Simulation summary

Compound & Symmetry & Theory & Calculated band gap E$_{g}$ [eV] \\
\hline
Be$_{2}$O(NO$_{3}$)$_{2}$ & Pa-3, no. 205 & GW (G₀W₀@r2SCAN) & 5.0 \\
Sr$_{3}$As$_{4}$O$_{12}$Cl$_{2}$ & R-3, no. 148 & r2SCAN+rVV10 & 4.5 \\
ScAl$_{4}$Bi$_{4}$ & Pm, no. 6 & r2SCAN+rVV10 & 0.0 \\
La$_{2}$YCuO$_{5}$ & P2$_{1}$/m, no. 11 & r2SCAN meta-GGA & 3.1 \\
MoAgSi$_{2}$ & P2$_{1}$/m, no. 11 & r2SCAN meta-GGA & 0.0 \\
CoO(OH) & Pmn2$_{1}$, no. 31 & HSE06 hybrid DFT & 3.4 \\
GeRuTeO$_{7}$ & C2, no. 5 & r2SCAN+rVV10 & 0.6 \\
BOF & Cc, no. 9 & r2SCAN+rVV10 & 7.8 \\